Calculated properties

optB88-vdW//r²SCAN+rVV10 run on bare Ru(0001), reaction Ru(chd)(CO)3 → Ru(chd)(CO)3* (between the inhibitors; Ru(chd)(CO)3 = tricarbonyl(1,3-cyclohexadiene)ruthenium) at a full inhibitor layer of trimethoxy(propyl)silane (bound by Si(nPr)(OMe)3 → SiC6H15O3* + ½ H2; 1.9 per nm²), 1.57 nm² cell (remark: not checked against measurements; the inhibitors move aside, over an unknown barrier) finished: reaction energy (from the separated reactants to the adsorbed products) = -1.56 eV
optB88-vdW//rev-vdW-DF2 run on breakdown of Al(CH3)F2 already adsorbed on molybdenum (110) into AlF2* and CH3* (remark: this method puts whole depositions too far uphill) finished: reaction energy (each species adsorbed separately) = -0.17 eV